Simulation summary

SrZnNiF6 (P-31c) / r2SCAN+U and HSE06 / static dielectric constant 6.6
Ag2CuAsO4 (P1) / r2SCAN / static dielectric constant 11.5
ordered Ba1.5Sr0.5Si (Pmc21) / r2SCAN / static dielectric constant 30.1
Zn3BeO4 (Pmn21) / r2SCAN / static dielectric constant 8.6